Calculated properties

| crystal | symmetry | system | theory | remark | result |
|---|---|---|---|---|---|
| H interstitial in an amorphous In-Ge mixed oxide (In:Ge = 5:1 by moles of metal) | - | 155-atom model no. 2 | HSE06 + transition-state theory with r²SCAN prefactors | a learned potential made the glass; the activation energy is too high, to judge by measurements on In-Ga-Zn oxides; corrected for the glass's own relaxation | Arrhenius activation energy of the defect diffusivity (q = +1, 100–400 °C) 1.31 eV; log10 of the Arrhenius prefactor of the diffusivity in cm²/s for charge +1 between 100 and 400 °C -2.0 |
| RuAl(110) with 1.0 F per nm² on the terrace | - | etch step *RuF + *F → RuF2(g) (the Ru is an adatom, and takes F from the terrace), surface area of 1.00 nm² per cell | RPBE//r²SCAN+rVV10 | not checked against measurements; its electronic state is in doubt; r2SCAN+rVV10's magnetism here may be an artefact; the product is barely a minimum | energy barrier of the back reaction from the adsorbed products 0.04 eV |
| Al substituting for Si at the coincidence interface of Si-terminated CoSi2(111) with bcc Ta(110) | - | one solute atom per 1.22 nm², matched at 5:8 surface cells, rotated by 24.7°, Ta strained by 0.5% and -1.5% | DFT-r2SCAN | this method missed its lab check; an idealized interface, with no sites tried inside the Ta; the conductor would break within itself first | ΔW_sep per solute atom (Rice-Wang), solute on the CoSi2 fracture surface, negative for embrittlement 0.29 eV; change in interfacial work of separation ΔW_sep per area, solute on the CoSi2 side after fracture 0.04 J m⁻² |
| nickel at the Σ13 (31-40)[0001] symmetric tilt boundary of hexagonal close-packed Ru | - | areal solute density 1/0.83 nm⁻² | DFT-PBEsol | the same calculation in r2SCAN missed its lab check | ΔE_seg for the most stable segregation site, bulk Ru substitutional reference (negative = attractive) -0.66 eV |
| BOC(CH3)(CHC(CH3)(O)) adsorbed on Mo(111) | - | - | rev-vdW-DF2 | this method missed its lab check | energy of formation from BH3(g), H2O(g), CH4(g) and H2(g) 1.19 eV |
| H-terminated Ge(111) (one H per surface Ge atom) | - | ordered monolayer of the alkyne C14H26 (Ge-H* + R-C≡CH → Ge-CH=CHR*, R = dodecyl), areal density 3.61 nm⁻², 1-molecule supercell | rev-vdW-DF2 | this kind of calculation missed its lab check | SAM thickness (uncoated surface's top atom to molecules' top atom, H atoms excluded) 12.2 angstrom |
| tantalum monocarbide (TaC) | Fm-3m, no. 225 | freestanding 2.9 nm thick membrane with (100) surface orientation, made, 13-monolayer film, J ∥ [001], 300 K | DFT-r2SCAN | not checked against measurements | Sharvin conductance per width GSh/W at a Fermi-level offset of -0.2 eV 31.5 G₀/nm; Sharvin conductance per width GSh/W at a Fermi-level offset of -0.1 eV 32.8 G₀/nm; Sharvin conductance per width GSh/W at a Fermi-level offset of +0.1 eV 35.5 G₀/nm; Sharvin conductance per width GSh/W at a Fermi-level offset of +0.2 eV 37.2 G₀/nm |
| chlorine substituting for oxygen in amorphous indium gallium zinc oxide (In:Ga:Zn = 3:2:1) | - | original O-site coordination: Ga, Zn and In at 1.82, 1.88 and 2.14 Å, respectively | HSE06 (relaxed in HSE06) | a learned potential made the glass; not checked against measurements; one site in one model | Fermi level, counted upwards from the conduction band minimum, at which the ion takes two electrons and parts into a neutral O vacancy and a distant ion (charge +1) 0.44 eV |
| SiO2 (amorphous, surface OH: 4.1 nm⁻²) | - | band of the bend of OH bonded to Si (mixed with the motion of the slab's own bonds; the higher in wavenumber of 2 such; one mode per cell) at the reacting site before the step O-H* + Si(nPr)Cl3 → O-Si(nPr)Cl2* + HCl, in-plane cell area of 1.5 nm² | rev-vdW-DF2 | not checked against measurements; one small patch, and a learned potential made the glass; less sure, as it couples to atoms that were held | integrated IR absorption intensity per cell, polarised along the surface normal 87 km/mol |
| chlorine-passivated (2×1) reconstruction of the germanium (001) surface, outside the reaction site | - | reaction Cl* + H* → HCl(g) (recombinative desorption) at the two atoms of one dimer (Ge-Cl and Sn-H), A = 2.56 nm² per surface cell | HSE06-D3(BJ)//r²SCAN+rVV10 with a ωB97M-V cluster correction | not checked against measurements | reaction energy with products at infinite separation 1.58 eV; energy change of reaction up to the adsorbed products 0.86 eV; desorption energy E_des (gaseous product) 0.73 eV |
| F solute at the fcc Cu Σ3 (112)[1-10] STGB | - | number of solute atoms per unit GB area = 1.6 nm⁻² | DFT-PBEsol | the same calculation in r2SCAN missed its lab check | segregation energy at the most stable site, relative to the most stable site in bulk Cu (negative = bound) -0.41 eV |
| amorphous In-Zn oxide (In:Zn = 2:1) | - | O atom (of a hydroxyl; neighbours Zn at 2.05 Å (which has 4 O), In at 2.13 Å (6 O), In at 2.26 Å (5 O); H at 0.983 Å; 0.98 Å from the defect) at interstitial H (charge -1; as a hydroxyl; nearest metals In at 2.4 Å, In at 2.5 Å, Zn at 2.6 Å, In at 2.7 Å and In at 2.8 Å) | DFT-r2SCAN | not checked against measurements; a learned potential made the glass; it may ionize in a larger cell; metals trap two of the electrons, and in HSE06 such forms are almost never as stable as charge +1; includes a lasting rearrangement of the glass; without the cell's charged background, about 0.2 eV higher per unit of positive charge; with the core hole its sign may differ | initial-state contribution to the O 1s binding energy shift from the average over O atoms in the defect-free film 0.64 eV; initial-state O 1s core-level binding energy shift relative to the same atom in the defect-free structure 0.81 eV |
| amorphous InGaZnO4 cooled from the melt at 3 K/ps | - | H atom (neighbours Zn at 1.52 Å (which has 3 O), Zn at 2.11 Å (4 O); nearest O at 2.14 and 2.54 Å) at an O vacancy with one H 2.8 Å away (charge 0; as H on metal; the missing O was bonded to 1 Ga and 3 Zn; the metals nearest to the vacant site are Zn at 1.9 Å, In at 2.2 Å, Zn at 2.6 Å, Zn at 2.7 Å and Zn at 3.1 Å) | DFT-r2SCAN | a learned potential made the glass; it may ionize in a larger cell; this form is never the stable one in HSE06 | s-projected atomic spin population (PAW sphere) 0.011 electrons |
| a regular Ge-Ge bond with added O near the interface of nitrided GeO2 on Ge(001) | - | 1.1 Å into the Ge from interface 2 | TASK | one site in one model; shallow levels aren't counted; the defect moves or rebonds away from this site | q for all EF within the Ge band gap 0.00 e |
| titanium disilicide (TiSi2) | Fddd, no. 70 | migration of the Ir interstitial, a is the shortest and c the longest lattice vector | PBEsol on r²SCAN geometries | not checked against measurements | Em (3D) 1.09 eV; transition-state solution energy of Ir, highest saddle, vs. elemental bulk Ir 3.09 eV |
| aluminium nitride (AlN) | F-43m, no. 216 | Al-site Sn at the (111) ISF, charge state +1, relative to its bulk site on the lower-energy side of the polar fault | r²SCAN (VASP) | not checked against measurements; uncertain by about 0.02 eV from the potential step across the fault | E_seg (hexagonal stacking, 0.3 Å from the fault midplane toward the cation face) 0.377 eV; segregation energy E_seg (negative if favourable) in locally hexagonal stacking, 2.2 Å from the fault centre on the anion-face side 0.514 eV; relative energy of the site with local cubic stacking 2.8 Å from the fault midplane on the cation-face side 0.120 eV; relative defect energy ΔE at a cubic (k) site 4.7 Å from the fault mid-plane towards the anion-polar face 0.519 eV; relative defect energy ΔE at a cubic (k) site 12.3 Å from the fault mid-plane towards the anion-polar face 0.517 eV |